Within r²SCAN+rVV10, a C atom (in CO; bonded to O, and to 4 Ta of the surface) of reacted W(CO)6 (split into C5O5W (on Ta) and CO (on Ta)) on bare Ta(110) slab (coverage 0.81 per nm²) (remark: other products may be lower) is found to have an internuclear distance of the carbon-oxygen bond of 1.35 Å, a shortest C–Ta bond length to the surface of 2.02 Å, a C-Ta bond length to surface (max) of 2.49 Å and a z coordinate relative to the highest non-hydrogen atom of the slab without adsorbate of 1.1 Å. A C atom (bonded to O and Co, and to Ir of the surface; one of 3 alike) of intact adsorbed Co(CO)3(NO) on bare Ir(111) (coverage 0.98 per nm²) was studied in r²SCAN+rVV10 (remark: at best metastable, as a reacted form is lower), where its internuclear distance of the carbon-oxygen bond equals 1.17 Å, its internuclear distance of the carbon-cobalt bond equals 2.05 Å, its adsorbate–surface C–Ir bond length equals 1.91 Å and its z coordinate relative to the highest non-hydrogen atom of the slab without adsorbate equals 2.1 Å.